Computed values

A surface Ru atom (bonded to 6 Al and 4 Ru, and to W of the adsorbate; 0.4 Å below the adsorbate-free surface's top heavy atom) beside intact adsorbed WF6 on clean RuAl(110) slab (areal coverage of 1.00 per square nanometer) was studied in RPBE ΔSCF on r²SCAN+rVV10 geometries (remark: its lab check passed, but had no case like this; partly dissociated, with a bond stretched by over 18%; its calibration, in a metal, may not carry over; at best metastable, as a reacted form is lower), where its Ru 3d5/2 BE (vs. EF, one-point calibration to experiment) equals 279.17 eV.
A surface Ru atom (bonded to 9 Ru, and to O of the adsorbate; 0.1 Å above the adsorbate-free surface's top heavy atom) beside intact adsorbed SiMe3(OEt) on clean Ru(0001) (areal coverage of 0.99 per square nanometer) was studied in RPBE ΔSCF on r²SCAN+rVV10 geometries (remark: its lab check passed, but had no case like this; at best metastable, as a reacted form is lower), where its Ru 3d5/2 BE (vs. EF, one-point calibration to experiment) equals 279.74 eV and its Ru 3d5/2 binding energy shift relative to the substrate peak equals -0.25 eV.
Within RPBE ΔSCF on r²SCAN+rVV10 geometries, a Ru atom (bonded to 6 C, and to 3 Ir of the surface) of intact adsorbed RuCp2 on clean Ir(111) (areal coverage of 0.98 per square nanometer) (remark: its lab check passed, but had no case like this; partly dissociated, with a bond stretched by over 18%; its calibration, in a metal, may not carry over; at best metastable, as a reacted form is lower; less sure for a transition metal in a compound) is found to have a Ru 3d5/2 BE (vs. EF, one-point calibration to experiment) of 279.79 eV.
A Ru atom (bonded to 4 O, and to Ni of the surface) of intact adsorbed RuO4 on bare NiSi(010), in the setting Pnma, whose b is the shortest axis (coverage 0.89 per nm²) was studied in RPBE ΔSCF on r²SCAN+rVV10 geometries (remark: its lab check passed, but had no case like this; the thin slab distorts; the surface is metastable, as it has a lower form; partly dissociated, with a bond stretched by over 18%; its calibration, in a metal, may not carry over; at best metastable, as a reacted form is lower; about the mean of a spin-split line; less sure for a transition metal in a compound), where its Ru 3d5/2 BE (vs. EF, one-point calibration to experiment) equals 280.70 eV.